Calculated properties

Within optB88-vdW//rev-vdW-DF2, CH3NC(CH3)NCH2* on B-precovered Ru(10-15), 23.6 B nm⁻² (supercell area of 1.35 nm²) (remark: the same calculation in rev-vdW-DF2 missed its lab check on clean surfaces; the surface itself rearranges; the search may have missed a lower arrangement of the layer) is found to have an adsorption energy (negative if bound) of -5.15 eV and a change in adsorption energy from the clean surface (positive if weaker) of -1.45 eV.
Within rev-vdW-DF2, Ni(CH2CHCH2)2 adsorbed on the mixed aluminum/nickel-terminated (110) face of NiAl already covered with 2.1 CH2CHCH2 species per square nanometer (supercell area of 0.94 nm²) is found to have a shortest bond from adsorbate Ni to surface Ni of 2.42 Å, a shortest bond from adsorbate Ni to surface Al of 2.56 Å, a shortest bond from adsorbate C to surface Al of 2.08 Å, a longest Ni-C bond length within the adsorbate of 2.21 Å and a longest C-C bond length within the adsorbate of 1.51 Å.
C_O-H complex near the a-Al2O3/a-InGaZn4O7 interface (z = 6.6 Å into amorphous InGaZn4O7, with z = 0 at interface 1) was studied in HSE (remark: one site in one model; includes a wider rearrangement of the stack; not checked against measurements), where its binding energy (positive if bound) relative to a free H atom (charge +3 before and after) equals 3.52 eV.
He hopping between interstitial positions in zircon-type ZrSiO4 (path: the lowest for long-range travel along one line, charge 0) was studied in HSE (remark: not checked against measurements), where its lowest principal value of the saddle's elastic dipole less the ground state's orientation average (positive if it expands the crystal) equals -1.0 eV, its middle principal value of the saddle's elastic dipole less the ground state's orientation average (positive if it expands the crystal) equals -0.2 eV and its highest principal value of the saddle's elastic dipole less the ground state's orientation average (positive if it expands the crystal) equals 2.1 eV.
an Pt atom inserted into amorphous HfO2 (charge q = +4, EF − E_VBM = Eg/2, mean of the per-cell minimum-energy sites) was studied in HSE06 on r²SCAN geometries (remark: not checked against measurements; a learned potential made the glass; the glass settled further in some cells), where its solution energy (against a free Pt atom) equals 0.30 eV.
The band of the umbrella of CH3 bonded to Si (3 modes per cell) at the reacting site before the step O-SiMe3* + ZrCl4 → O-ZrCl3* + SiMe3Cl (earlier: SiMe3(NMe2) binds at O-H and loses NMe2 as HNMe2) on hydroxylated (101) face of α-cristobalite SiO2 with 4.9 OH nm⁻² present as single silanols (1.6 nm² surface cell) was studied in r²SCAN+rVV10 (remark: not checked against measurements), where its infrared intensity (per cell, field normal to the surface) equals 19 km/mol.
Within r²SCAN+rVV10, single-layer AlGaSSe2 with the α-In2Se3 structure, layer sequence Se–Al–S–Ga–Se from the bottom (optimized from a polar initial structure, lower metal tetrahedrally and upper metal octahedrally coordinated) (remark: not checked against measurements; the polar form has no barrier to reversal; another form is lower than the polar one) is found to have a valence band maximum relative to the vacuum above (at Γ) of -6.580 eV and a conduction band minimum relative to the vacuum above (at M) of -4.880 eV.
Within r²SCAN+rVV10, the band of the bend of NH bonded to two Si (the higher in wavenumber of 2 such; one mode per cell) at the reacting site after the step Ru(chd)(CO)3 → Ru(chd)(CO)2* + CO (chd = 1,3-cyclohexadiene) on (0001) surface of β-Si3N4 bearing 6.0 NH2 and 6.0 NH per square nanometer (1.5 nm² surface cell) (remark: not checked against measurements; the product may have lower forms) is found to have an infrared intensity (per cell, field normal to the surface) of 7.6 km/mol.
CH3OH* → CH2OH* + H* on Ir(211) precovered with 12.8 F/nm² (supercell area of 1.09 nm²) was studied in rev-vdW-DF2 (remark: this method missed its lab check on clean surfaces' barriers), where its activation barrier from the adsorbed reactant equals 0.63 eV, its reverse activation barrier from the separately adsorbed products equals 0.43 eV and its energy of the transition state less that on the clean surface, both relative to the gas equals -0.58 eV.
Ga-doped polar orthorhombic Hf0.25Zr0.75O2 (Pca2₁) with Ga on 6.25% of cation sites and charge-compensating vacancies on 1.56% of O sites (σ = 0, Zr23Hf7Ga2O63 SQS (one configuration), monodomain, direction 1 = longest axis, direction 3 = +P defined from the fluorite structure) was studied in LDA (remark: not checked against measurements), where its piezoelectric constant d33 equals -2.3 pm/V, its piezoelectric constant d31 equals 0.6 pm/V, its piezoelectric constant d32 equals -3.4 pm/V, its piezoelectric constant d15 equals -1.4 pm/V, its piezoelectric constant d24 equals 15.4 pm/V and its piezoelectric constant d33,f of a clamped film (along c) equals -3.38 pm/V.
Within HSE, Ca at the Al position complexed with Ge at the Al position in corundum (Al2O3) (charge state +1, total spin 1/2, approximate point group C1) is found to have a net spin on all the Al atoms of -0.02 electrons, a net spin on all the Ca atoms of 0.01 electrons, a net spin on all the Ge atoms of 0.00 electrons and a net spin on all the O atoms of 1.00 electrons.
substitutional Ir at a lattice site 4.5 Å below the stepped Rh(211) surface was studied in r²SCAN+rVV10 on rescaled rev-vdW-DF2 geometries (remark: the same calculation in rev-vdW-DF2 missed its lab check on pure metals; the slab may have a lower magnetic state), where its substitution energy (Ir taken from solid Ir, Rh returned to solid Rh) equals -0.08 eV.
Within HISS + transition-state theory with r²SCAN prefactors, interstitial H in a-InGaZnO4 cooled at a rate of 270 K ps⁻¹ (168-atom cell, configuration 5) (remark: a learned potential made the glass; the activation energy is too high, to judge by measurements) is found to have an activation energy of the defect's diffusivity (charge +1, 100 to 400 °C) of 1.02 eV and a log10 of the diffusivity's Arrhenius prefactor in cm²/s (charge +1, 100 to 400 °C) of -1.0.
Within PBEsol on HSE06 geometries, Zn on Y's site in cubic Y2O3 in Ia-3 (charge -2, spin 1/2, on the Y site with 6 O at a mean 2.28 Å, about C1 symmetry, nucleus: Y with 6 O at 2.29 to 2.32 Å, 3.12 Å from the atom with the most spin) (remark: this charge is never the stable one; the isotropic part lacks core polarization) is found to have an isotropic ⁸⁹Y hyperfine coupling a of -30.0 MHz and an axial ⁸⁹Y hyperfine coupling b (A∥ = a + 2b) of -1.39 MHz.
hafnium- and carbon-doped cubic rocksalt Al0.75Sc0.25N (4.17% of cation sites and 4.17% of anion sites, respectively) (zero pressure, one Al34Sc12Hf2C2N46 SQS) was studied in HSE06 on r²SCAN+rVV10 geometries (remark: not checked against measurements), where its highest filled level relative to the wurtzite phase's (aligned at the anions) equals 0.62 eV and its lowest empty level relative to the wurtzite phase's (aligned at the anions) equals -0.83 eV.
Within binary-encounter-Bethe (BEB) theory on G0W0 levels//ωB97X-D3(BJ), gaseous Mo(CO)2(NH3) (name: amminedicarbonylmolybdenum) (remark: not checked against measurements; a ground state's spin is unsure) is found to have a peak total electron-impact ionization cross section of 18.7 Å² and an electron energy at the peak of the ionization cross section of 72 eV.